At the HSE level, an O vacancy near the interface of amorphous La2O3 on amorphous HfO2 (5.7 Å into the amorphous La2O3 from interface 1, at a site bonded to 4 La) (remark: one site in one model; a lower electronic state wasn't relaxed; includes a wider rearrangement of the stack; not converged with the cell's size; this method missed its lab check) shows an effective U for charge state -1 of 0.28 eV.
According to optB88-vdW//rev-vdW-DF2, NbCp adsorbed on Si-terminated NbSi2(10-12) precovered with 15.6 Si per nm² (in-plane cell area 1.53 nm²) (remark: the same calculation in rev-vdW-DF2 missed its lab check on clean surfaces; the layer is metastable) has a formation energy w.r.t. Nb(s) + CH₄(g) + H₂(g) of 3.59 eV and an E_ads − E_ads(clean surface), positive if weaker of 0.27 eV.
According to r²SCAN+rVV10, N,F-codoped tetragonal Hf₀.₅Zr₀.₅O₂ (P42/nmc) with anion-site fractions of 3.12% N and 3.12% F (unstressed, disorder represented by a single Hf₁₆Zr₁₆O₆₀N₂F₂ quasirandom cell) (remark: not checked against measurements; the tetragonal cell is distorted, and is tetragonal only on average) has a one third of the trace of the optical dielectric tensor of 4.93.
According to r²SCAN, an In atom (with a share of the trapped electrons; neighbours O at 2.15, 2.19, 2.22 and 2.33 Å; nearest metal Ga at 2.68 Å; 4.92 Å from the defect) at an O vacancy holding one H (charge -1; as H on metal; the missing O was bonded to 1 In, 2 Ga and 1 Zn; nearest metals Zn at 1.9 Å, Ga at 1.9 Å, In at 2.5 Å, Ga at 2.9 Å and Ga at 3.1 Å) in amorphous InGaZnO₄ (remark: a learned potential made the glass; it may ionize in a larger cell; metals trap two of the electrons, and in HSE06 such forms are almost never as stable as charge +1; includes a lasting rearrangement of the glass) has a s-electron gain inside the atomic sphere vs. the same atom with no defect of 0.13.
At the r²SCAN+rVV10 level, the reaction Si2H6(g) → SiH3* + SiH3* (dissociative adsorption; SiH3 goes to the N atom and SiH3 to the Al atom) at two bonded surface atoms (bare Al and bare N) on bare AlN(10-10) (in-plane supercell area of 1.23 nm²) (remark: other bonds change too; charges from the smooth valence density) shows a net charge on the reacting Al atom from Bader analysis of the transition state of 2.37 e and a net charge on the reacting N atom from Bader analysis of the transition state of -2.41 e.
According to HSE06 ΔSCF on r²SCAN+rVV10 geometries, a C atom (in C12H10Co2O6; bonded to O and Co; one of 4 alike) of reacted dicobalt hexacarbonyl tert-butylacetylene (rearranged) on clean monoclinic HfO₂(-111) surface (adsorbed at a surface density of 0.76 × 10¹⁴ per cm²) (remark: not checked against measurements; other products may be lower; less sure, as electrons probably drifted into a level that the hole pulls down) has a core-level C 1s binding-energy shift (relative to C bonded to O and Co in gaseous CCTBA, a mean over 6 such atoms) of 0.45 eV.
According to r²SCAN, a Zn atom (bonded to 4 O; 3.40 Å from the defect) at interstitial H (charge -1; as a hydroxyl; nearest metals Zn at 2.2 Å, In at 2.5 Å, Zn at 2.5 Å, Zn at 2.6 Å and Zn at 2.7 Å) in amorphous In-Zn-O with In:Zn = 1:2 (remark: such values missed their lab check; a learned potential made the glass; it may ionize in a larger cell; metals trap two of the electrons, and in HSE06 such forms are almost never as stable as charge +1; includes a lasting rearrangement of the glass) has a nuclear quadrupole coupling constant C_Q of ⁶⁷Zn of 40.4 MHz and an electric-field-gradient (EFG) asymmetry η of 0.74.
According to HISS, the C vacancy in 3C-silicon carbide (spin magnetic moments of 0 and 1 μB in charge states +2 and +1, respectively) (remark: such values missed their lab check) has an emission FWHM at 0 K for hole capture in charge state +1 of 0.45 eV.